Simulation summary

r²SCAN+D3(BJ) predicts that C₁₂H₄Br₄O₂ (P2₁/c) (pressurized to 6 GPa) has a lowest optical phonon at the zone centre (negative if imaginary) of 52.15 cm⁻¹.
PET-OMat-S (machine-learned potential) predicts that Ti₃Mo₃CN₂ (P31m) has a lowest optical phonon at the zone centre (negative if imaginary) of 170.9 cm⁻¹.